Calculated properties

[r²SCAN+rVV10] Ti3Fe2Pd (space group P4/mmm): volume = 13.5 Å³ per atom